copper (space group Fm3̄m), (100) cleavage through a layer of substitutional P on Cu sites, Γ_P = 3.92 nm⁻² (1 per 4 primitive 2D cells), cell charge q = 0, cleaved between atomic planes spaced by 1.79 Å / RPBE on rescaled r2SCAN geometries (remark: not checked against measurements) / change in rigid work of separation per P atom relative to the pure crystal: -0.63 eV / ideal cleavage strength (rigid separation, estimated at the opening where the r2SCAN stress peaks): 15.9 GPa / relative change in cohesive strength vs. the pure crystal (estimated at the r2SCAN peak-stress separation): -12.6 %